Simulation summary

Ti4Rh4Bi3As in P-43m
functional: PET-OMAD-S (machine-learned potential)
vL (polycrystal): 4.601 km/s
polycrystalline transverse sound velocity: 2.269 km/s
θD from the mean sound velocity: 284.7 K

cubic intermetallic Pt7Al in Fm-3m, No. 225
functional: DFT-PBEsol
vL (polycrystal): 4.386 km/s
polycrystalline transverse sound velocity: 2.004 km/s
θD from the mean sound velocity: 273.7 K